When C3H6MoN2O6 (P21/m) (at 4.5 GPa) is calculated with HSE06, the calculated band-gap energy is 3.8 eV.